Calculated properties

formula  symmetry  system  theory  remark  energy relative to the unstrained cell [meV/atom]  shear stress [GPa]
B₂NAs  Pm  shear strain of +4.5% between the [001] and [010] directions  PET-MAD-S 1.6 (machine-learned potential)  doubtful: it relaxed to a cell whose proportions differ from the given one's by over 8%  11.02  7.542